r2SCAN+D3(BJ)-ATM predicts that Sr2RuH6 [Fm-3m] (+2% biaxial strain in the (001) plane) has a static k value of 10.1.
r2SCAN meta-GGA gives AgAlS2 [#115] (at 0.5 GPa) a static k value of 7.5.
r2SCAN meta-GGA predicts that AgAs4Ba4Li3 [#44] (remark: doubtful) has a static k value of 22.0.
DFT (PBEsol) gives CdPb3SSe2Te [#8] (remark: doubtful) a static k value of 30.2.